Simulation summary

formula	space group	method	remark	result
R-3m SrCN2(11-20) on F-43m GaSb(110)	-	r2SCAN+rVV10 with HSE06 band edges	-	valence-band edge of SrCN2 above that of GaSb -2.53 eV; conduction-band edge of SrCN2 above that of GaSb 1.27 eV
cubic ScPt (110) on top of face-centered cubic Au (110)	-	r2SCAN+rVV10	-	separation work 2.82 J m⁻²; shortest distance across the interface 2.65 Å; contact potential -1.33 eV
face-centered cubic Au (100) on top of B1 LuN (100)	-	r2SCAN+rVV10	-	shortest distance across the interface 2.26 Å; dipole potential step across the interface 1.79 eV
Co2FeY2	Immm, orthorhombic	r²SCAN	-	theoretical band-gap energy 0.00 eV
tetragonal NaMgAs (001)/HfO2 (001) [Pbca]	-	r2SCAN+rVV10 with HSE06 band edges	-	valence-band edge of NaMgAs above that of HfO2 4.77 eV; conduction-band edge of NaMgAs above that of HfO2 0.516 eV
orthorhombic Sb2S3 (100) contacted by body-centered cubic Mo (111)	-	r2SCAN+rVV10 with HSE06 band edges	this method failed a lab check: a barrier's change between two metals on one substrate	E_c − E_F at the interface 1.04 eV; E_F − E_v at the interface 0.743 eV
hexagonal Hf5Ge3 (10-10) on top of half-Heusler YNiSb (110)	-	r2SCAN+rVV10	this method failed a lab check: work of separation	separation work 2.90 J m⁻²
rhombohedral CaCN2 (01-12) on top of tetragonal Ag4SiO4 (111)	-	r2SCAN+rVV10	-	separation work 0.890 J m⁻²; shortest distance across the interface 2.11 Å; dipole potential step across the interface -0.242 eV